aluminum gallium niobium oxide (AlGaNb₂O₈) (Cm)
functional: G0W0+BSE
ground-state direct-exciton binding energy: 1.063 eV
optical gap (lowest bright exciton): 4.989 eV
589 nm refractive index with excitonic contributions included: 2.070

MnB2 (P6/mmm), +2.4% uniaxial strain along [0001]
functional: HSE06
magnetic moment: 0.0 μ_B/atom
measured: unstrained MnB2 (AlB2 type, P6/mmm): saturation moment per atom 0.0833 μB (bulk magnetic measurements)

lead niobium nitride (Pb₂NbN₃) (C2/c)
functional: HSE06
calculated smallest direct gap: 2.109 eV

Y₅CoLi₄ intermetallic (P4/mmm)
functional: PBEsol
DOS within ~0.2 eV of EF: 1.125 states/eV per atom
spin polarization around the Fermi energy: -2.84 %
largest local spin magnetic moment μ_spin: 0.907 μB

NiZnSi₆N₆ (Fm3̄m)
functional: r2SCAN
conduction-band effective mass: 0.69 mₑ

hafnium ruthenium carbide (HfRu₃C) (Pm3̄m), under biaxial strain of +1.6% in the (110) plane, other dimensions fixed
functional: PBEsol
DOS within ~0.2 eV of EF: 0.298 states/eV per atom
energy relative to the unstrained structure: 13.79 meV atom⁻¹
avg. in-plane stress (+ = tension): 10.31 GPa

C₄H₂N₄S₄ (C2/c), under an applied pressure of 4.5 GPa
functional: HSE06+D3
remark: doubtful
directionally averaged hole effective mass (harmonic mean): 2.710 mₑ

Y₂Ni₂Ga₃ intermetallic (C2/m), shear strain of +3% between the [010] and [001] directions
functional: vdW-DF-C09
calculated bandgap: 0.0 eV

neptunium sulfide (NpS₂) (P4/nmm)
functional: mBEEF
magnetic moment: 1.2 μ_B/atom

MgPb₃Se₂Te₂ (Cmm2)
functional: PBEsol
Debye temperature from elastic constants: 180.2 K

mercury zinc sulfide (HgZn₃S₄) (P3m1), (0001) plane strained biaxially by +2%
functional: PBEsol
lowest zone-center optical phonon frequency (negative if imaginary): 30.38 cm⁻¹

strontium tin silicide (Sr₄Sn₃Si) (Pmm2), uniaxially strained by -1.5% along [001]
functional: MACE-MPA-0 (machine-learned potential)
energy relative to the unstrained structure: 1.550 meV atom⁻¹
longitudinal stress in uniaxial tension (+) or compression (−): -1.007 GPa

calcium bismuth oxide (CaBi₂O₆) (P3̄1m), (101̄0) plane strained biaxially by -1%
functional: PBEsol
remark: doubtful
directionally averaged hole effective mass (harmonic mean): 3.459 mₑ

Au2Cu3NiIn2 (Amm2)
functional: HSE06
DOS within ~0.2 eV of EF: 0.252 states/eV per atom

MoFeIr₂ intermetallic (P4/mmm), uniaxially strained by +1.2% along [001]
functional: MACE-MPA-0 (machine-learned potential)
average volume per atom: 14 Å³ per atom

UOsGa₅ intermetallic (P4/mmm)
functional: HSE06
magnetic moment: 0.0 μ_B/atom

C₁₄H₄Se₁₂ (P2₁)
functional: HSE06+D3
calculated smallest direct gap: 1.991 eV
directionally averaged hole effective mass (harmonic mean): 1.014 mₑ

hafnium titanium molybdenum silicide (HfTiMo₂Si₄) (Pmm2)
functional: PET-OMat-S (machine-learned potential)
remark: without LO-TO splitting
highest phonon wavenumber at q = 0 (without LO–TO splitting): 409 cm⁻¹

willemite-II trisilicon tetranitride, (001) plane strained biaxially by +1%
functional: PBE0@PBE
calculated smallest direct gap: 6.372 eV
measured: unstrained Si3N4 (γ, spinel, Fd-3m): band gap 5.05 eV (direct)

Sr2WTiO6 (C2/m)
functional: SevenNet-l3i5 (machine-learned potential)
G_Hill: 41.13 GPa
Hill-averaged Young's modulus: 113.1 GPa
Poisson's ratio (Hill): 0.375
longitudinal wave velocity of the polycrystalline aggregate: 5.642 km/s
polycrystalline shear wave velocity: 2.526 km/s
Debye temperature from elastic constants: 361.2 K

lead metastannate (R3c)
functional: HSE06
onset energy of strong light absorption (abs. coeff. 10/μm): 4.073 eV
reflectance (589 nm): 16.46 %
index of refraction at 589 nm: 2.365
imaginary part of the refractive index at 589 nm: 0.000
index of refraction at 193 nm: 3.128
imaginary part of the refractive index at 193 nm: 1.427

Sn2MnTe4 (C2/m), spins parallel
functional: PBEsol
magnetic moment: 0.5 μ_B/atom

Si2CSn (Pmm2), at 3 GPa
functional: HSE06
remark: doubtful: the average over energy may be far from the value at the Fermi level itself, and can even change the other way
DOS within ~0.2 eV of EF: 0.304 states/eV per atom

Ni₃In₄Sn intermetallic (P4mm), uniaxially strained by +0.75% along [110]
functional: r2SCAN
strain averaged over the two transverse directions: -0.304 %

FeB-type MnB (Pnma), +1.5% biaxial strain in the (010) plane
functional: LDA
calculated bandgap: 0.0 eV
measured: unstrained MnB (Pnma): band gap 0 eV (a metal, no gap)

anatase-type ZrO2 (I41/amd)
functional: PBEsol
ΔEf: -3.5 eV/atom
measured: ZrO2 (monoclinic, P21/c): formation enthalpy -3.804 eV/atom

xenon (R3̄m), under an applied pressure of 4 GPa
functional: HISS
calculated smallest direct gap: 8.125 eV
measured: Xe (solid, Fm-3m) at ambient pressure: band gap 9.32 eV (4.2 K, exciton absorption series limit)

Zr₂FeAu intermetallic (Pmc2₁)
functional: r2SCAN
average volume per atom: 18 Å³ per atom

zinc tin selenide (Zn₂SnSe₄) (I4̄2m)
functional: r2SCAN
calculated bandgap: 1.5 eV

Zn4STe3 (R3m)
functional: Stillinger-Weber (force field)
average volume per atom: 26 Å³ per atom

NpGa₂ intermetallic (Fd3̄m)
functional: r2SCAN
remark: doubtful; without LO-TO splitting
highest phonon wavenumber at q = 0 (without LO–TO splitting): 226 cm⁻¹

KLi2Pb2Cl8 (P-1)
functional: PET-MAD-S 1.6 (machine-learned potential)
B0: 10 GPa